{"compound": "SiO2(101) (α-cristobalite, single SiOH: 4.9 nm⁻²)", "system": "P atom (in a molecule with no bond to the surface; bonded to 3 C) of intact adsorbed PEt3, at a coverage of 0.61/nm²", "method": "HSE06 ΔSCF on r²SCAN+rVV10 geometries", "remark": "not checked against measurements", "core-level P 2p3/2 binding-energy shift (relative to P bonded to 3 C in gaseous PEt3) [eV]": 0.25}
{"compound": "bare (10-10) β-Si3N4", "system": "P atom (bonded to 3 H, and to Si of the surface) of intact adsorbed PH3, at a coverage of 0.76/nm²", "method": "HSE06 ΔSCF on r²SCAN+rVV10 geometries", "remark": "not checked against measurements", "shift in P 2p3/2 core ionisation energy relative to phosphorus attached to 3 H in PH3 gas [eV]": 2.01}
{"compound": "Ge(100)-p(2×2) (clean, buckled dimers)", "system": "P atom (bonded to 3 H, and to Ge of the surface) of intact adsorbed PH3, at a coverage of 0.78/nm²", "method": "r²SCAN ΔSCF on r²SCAN+rVV10 geometries", "remark": "not checked against measurements", "shift in P 2p3/2 core ionisation energy relative to phosphorus attached to 3 H in PH3 gas [eV]": -0.50, "initial-state contribution to the P 2p3/2 core-level shift relative to P bonded to 3 H in gas-phase PH3 [eV]": 2.47, "P 2p3/2 final-state shift (screening part only) vs. P bonded to 3 H in PH3(g) [eV]": -2.97}